Simulation summary

Co2PbSn3 (Pn-3m)
functional: PET-OMat-S (machine-learned potential)
lowest zone-centre optic mode frequency (negative when imaginary): 51.97 1/cm

Pd3Ir (P63/mmc)
functional: PET-OMat-S (machine-learned potential)
lowest zone-centre optic mode frequency (negative when imaginary): 78.60 1/cm